* alpha-gallium(III) nitride, arsenic-beryllium pair (As_N–Be_Ga), charge +1, Cs symmetry, local vibrational mode: the highest of 7: DFT-r2SCAN (remark: the structure may be metastable in r2SCAN; the structure changed as it relaxed; may lie within the host's longitudinal optical band) harmonic wavenumber 764 cm-1
* a Si dangling bond (backed by three C) near the interface of nitrided SiO2 on the polar faces of 4H-SiC, 0.7 Å into the 4H-SiC from interface 1, the Si face, (0001), of 4H-SiC against nitrided SiO2, total charge -1, reaction: Si-H + H in a bond of the channel → bare Si + H2: DFT-r2SCAN (remark: one path at one site in one model; only one step of a longer route, starting from an intermediate; the same calculation in HSE06 missed its lab check) forward barrier 1.49 eV, reverse barrier 0.78 eV, reaction energy (final less initial state) 0.71 eV